Computed values

BaMoAsO6 [P312] by PET-OMat-S (machine-learned potential) -> frequency of the lowest Γ-point optical mode (negative values denote imaginary frequencies) 92.12 cm-1
hafnium ruthenium boride HfRu3B [Pm-3m] by SevenNet-l3i5 (machine-learned potential) -> frequency of the lowest Γ-point optical mode (negative values denote imaginary frequencies) 87.37 cm-1
NOClF4 [I4cm], P = 4.5 GPa by r2SCAN+D3(BJ) -> frequency of the lowest Γ-point optical mode (negative values denote imaginary frequencies) 75.35 cm-1
BaMnWO6 [P312], +1% uniaxial strain along [11-20] by HSE06 hybrid DFT -> frequency of the lowest Γ-point optical mode (negative values denote imaginary frequencies) 72.53 cm-1